Simulation summary

formula	space group	case	functional	remark	result
GaAs	F$\bar{4}$3m	ordered alloy formed by replacing 1 out of every 8 Ga atoms with Mg, Ga$_{7}$MgAs$_{8}$ (F$\bar{4}$3m), uncharged cell, stretched in the [111] direction with all other strains free to relax	DFT-r2SCAN	-	shortest Ga-As distance (among the unstrained crystal's neighbours, at the highest stress) 2.45 Å; longest Ga-As distance (among the unstrained crystal's neighbours, at the highest stress) 2.90 Å; shortest Mg-As distance (among the unstrained crystal's neighbours, at the highest stress) 2.62 Å; longest Mg-As distance (among the unstrained crystal's neighbours, at the highest stress) 2.67 Å
*CH$_{2}$CC → *CHCC + *H on NbSi$_{2}$(10$\bar{1}$2) (Si-terminated)	-	-	rev-vdW-DF2	-	C-H distance in the transition state (breaking bond) 1.66 Å; magnitude of the transition state's imaginary frequency (rigid slab) 981 cm-1; net Bader charge on the adsorbate in the transition state -2.96 e; zero-point correction to the forward barrier -0.14 eV
Si–Si bond oxidation in Si(OH)$_{3}$-SiH$_{3}$ (Si cluster model) by aqueous HO$_{2}$⁻	-	1 further explicit water, etchant at 1 mol/L, multistep oxidation	ωB97M-V/SMD//B3LYP-D4	this method missed its lab check; with so few waters the separated reactants lie too high, so the etchant seems too reactive	Gibbs energy barrier at 25 °C (largest rise from the reactants or any minimum reached first) 28.7 kJ/mol; log10 of the Eyring rate per bond in s⁻¹ (25 °C, 1 mol/L of etchant) 7.8
a-InGaZnO (In:Ga:Zn = 5:1:6)	-	O atom (neighbours Ga at 1.97 Å (which has 5 O), Zn at 2.06 Å (5 O), In at 2.11 Å (5 O), In at 2.24 Å (6 O); 2.59 Å from the defect) at an O vacancy (charge 0; the missing O was bonded to 3 In and 1 Zn; nearest metals In at 1.5 Å, Zn at 1.8 Å, In at 2.3 Å, In at 2.9 Å and Zn at 3.3 Å), spectrum broadened by 1 eV, photon energies calibrated using the experimental ZnO peak	r²SCAN with a full core hole	not checked against measurements; a learned potential made the glass	peak cross-section of the O K-edge absorption (1st of 2 peaks) 1.08 Mb; peak cross-section of the O K-edge absorption (2nd of 2 peaks) 0.45 Mb